Simulation summary

SOGGA run on TaIr3Al2 (P4/mmm) finished: volume per atom = 14.0 Å3/atom
r2SCAN+D3(BJ)-ATM run on WMo7 (Cmmm) finished: volume per atom = 15.6 Å3/atom